DFT results

formula, system, method, remark, quadrupole coupling eQVzz/h of ⁹¹Zr [MHz]
monoclinic zirconium(IV) oxide, "Hf replacing Zr complexed with Ta replacing Zr, charge 0, spin 1/2, about C1 symmetry, nucleus: Zr with 7 O at 2.05 to 2.29 Å, 3.44 Å from the atom with the most spin", r2SCAN on HSE06 geometries, not checked against measurements, -22.1